Simulation summary

1. ordered Si0.5Ge0.5 (space group #216), recoil event initiated on the germanium sublattice, PKA bonded to 4 Si, 144-atom supercell, T = 0 K, recoil about 3° off [110] and 33° from the direction to a bonded neighbor, impact parameter 0.2 Å with the Ge atom 3.9 Å ahead: r²SCAN molecular dynamics peak kinetic energy of the most energetic secondary recoil for a primary recoil of 6.91 eV 1.7 eV, peak kinetic energy of the most energetic secondary recoil for a primary recoil of 8.29 eV 2.1 eV, peak kinetic energy of the most energetic secondary recoil for a primary recoil of 9.95 eV 2.6 eV, peak kinetic energy of the most energetic secondary recoil for a primary recoil of 11.9 eV 2.9 eV, peak kinetic energy of the most energetic secondary recoil for a primary recoil of 14.3 eV 3.5 eV, peak kinetic energy of the most energetic secondary recoil for a primary recoil of 17.2 eV 4.1 eV
2. Si (space group #227), recoil event initiated on the silicon sublattice, primary knock-on atom with 4 bonds to silicon, 0 K simulation cell of 144 atoms, launched roughly 3° off [221] and 19° from head-on toward a bonded neighbor, launch line passing 0.8 Å from the silicon atom 2.2 Å ahead: r²SCAN molecular dynamics peak kinetic energy of the most energetic secondary recoil for a primary recoil of 6.91 eV 3.5 eV, peak kinetic energy of the most energetic secondary recoil for a primary recoil of 8.29 eV 4.1 eV, peak kinetic energy of the most energetic secondary recoil for a primary recoil of 9.95 eV 5.0 eV, peak kinetic energy of the most energetic secondary recoil for a primary recoil of 11.9 eV 6.1 eV, peak kinetic energy of the most energetic secondary recoil for a primary recoil of 14.3 eV 7.5 eV, peak kinetic energy of the most energetic secondary recoil for a primary recoil of 15.7 eV 8.2 eV
3. AlN (space group #186), recoil event initiated on the nitrogen sublattice, 192-atom wurtzite supercell at 0 K, primary knock-on atom bound to 4 Al, impulse approx. 3° from [0001] and 69° from aiming at a bonded neighbour, launch line offset 0.2 Å from the Al atom 3.1 Å ahead: r²SCAN molecular dynamics peak kinetic energy of the most energetic secondary recoil for a primary recoil of 11.9 eV 0.5 eV, peak kinetic energy of the most energetic secondary recoil for a primary recoil of 14.3 eV 0.9 eV, peak kinetic energy of the most energetic secondary recoil for a primary recoil of 17.2 eV 2.0 eV, peak kinetic energy of the most energetic secondary recoil for a primary recoil of 20.6 eV 3.8 eV, peak kinetic energy of the most energetic secondary recoil for a primary recoil of 24.8 eV 6.7 eV, peak kinetic energy of the most energetic secondary recoil for a primary recoil of 29.7 eV 10.1 eV
4. Si3N4, recoil event initiated on the nitrogen sublattice, beta-Si3N4, struck atom on a threefold rotation axis, 3 bonds to Si, simulation box of 182 atoms at 0 K, pushed away from one bonding partner at approx. 3° to the bond line, 58° from the vector to a bonded atom, polar angle 92° from c, N atom 2.5 Å ahead and 1.2 Å off the recoil line: r²SCAN molecular dynamics peak kinetic energy of the most energetic secondary recoil for a primary recoil of 11.9 eV 1.5 eV, peak kinetic energy of the most energetic secondary recoil for a primary recoil of 14.3 eV 1.6 eV, peak kinetic energy of the most energetic secondary recoil for a primary recoil of 15.7 eV 2.2 eV, peak kinetic energy of the most energetic secondary recoil for a primary recoil of 17.2 eV 3.1 eV
5. SiC (space group P63mc), recoiling Si atom, 4H polytype, on one of the polytype's inequivalent sites, bonded to 4 C, 192-atom cell at 0 K, kicked along [1 -0.01 -0.99 -0.23], 4° from pointing at a bonded neighbour, on a line that passes 0.1 Å from the C atom 1.9 Å ahead: r²SCAN molecular dynamics peak kinetic energy of the most energetic secondary recoil for a primary recoil of 11.9 eV 5.4 eV, peak kinetic energy of the most energetic secondary recoil for a primary recoil of 14.3 eV 6.9 eV, peak kinetic energy of the most energetic secondary recoil for a primary recoil of 17.2 eV 8.7 eV, peak kinetic energy of the most energetic secondary recoil for a primary recoil of 18.8 eV 9.7 eV, peak kinetic energy of the most energetic secondary recoil for a primary recoil of 20.6 eV 10.9 eV